{"formula": "CuAl3PN5", "sg": "C2221", "case": "(111) surface", "xc": "r²SCAN+rVV10", "remark": "may be polar", "surface energy per unit area [J/m2]": 2.69}
{"formula": "FeGa(10-11) surface", "sg": "No. 166", "xc": "r²SCAN", "surface energy per unit area [J/m2]": 1.47}
{"formula": "Ba3GeO", "sg": "R-3", "case": "(10-17) surface", "xc": "r²SCAN", "surface energy per unit area [J/m2]": 0.21}
{"formula": "Pd4Pt2Au3Bi", "sg": "I4/mmm", "case": "(001) surface", "xc": "r²SCAN+rVV10", "surface energy per unit area [J/m2]": 1.50}
{"formula": "AgBiCu₁₅Ga₈Al₇Te₃₂(011) surface", "sg": "No. 1", "xc": "r²SCAN", "surface energy per unit area [J/m2]": 0.37}
{"formula": "potassium tetracyanocuprate(I)", "sg": "No. 161", "case": "(10-10) surface plane", "xc": "r²SCAN+rVV10", "surface energy per unit area [J/m2]": 0.37}
{"formula": "neodymium zirconate(331) surface", "sg": "No. 227", "xc": "r²SCAN", "surface energy per unit area [J/m2]": 1.29}
{"formula": "NbWB(151) surface", "sg": "No. 63", "xc": "r²SCAN", "surface energy per unit area [J/m2]": 3.49}
{"formula": "Ca₂₆GeS₂₇(100) surface", "sg": "No. 225", "xc": "r²SCAN", "surface energy per unit area [J/m2]": 0.50}
{"formula": "Pt₂Zn(10-2) surface", "sg": "No. 10", "xc": "r²SCAN", "surface energy per unit area [J/m2]": 1.59}
{"formula": "FeTaSb7(BF4)7F36", "sg": "Pm", "case": "(001) surface", "xc": "r²SCAN+rVV10", "surface energy per unit area [J/m2]": 0.17}
{"formula": "LaMgGe(111) surface", "sg": "No. 129", "xc": "r²SCAN", "surface energy per unit area [J/m2]": 0.81}